Computed values

Crystal & Symmetry & Case & Functional & Remark & Work function [eV] \\
\hline
intermetallic ScPdIn$_2$ & - & slab model of the (001) surface, about 11 Å thick, orientation given in the ordered crystal's axes, with tin in place of the outermost indium & DFT-PBEsol & - & 4.4 \\
intermetallic Ca$_8$Rh & Fm-3m & (1 1 1) surface plane, d$_{slab}$ = 6.4 Å & DFT-PBEsol & doubtful & 2.8 \\
lithium calcium germanide (Li$_2$CaGe) & Fm-3m & (1 1 0) surface plane, d$_{slab}$ = 9.3 Å & DFT-PBEsol & - & 3.0 \\
scandium cobalt tin germanide (ScCo$_4$Sn$_2$Ge$_4$) & I-42m & (1 0 0) surface plane, d$_{slab}$ = 9.7 Å & HSEsol & - & 4.7 \\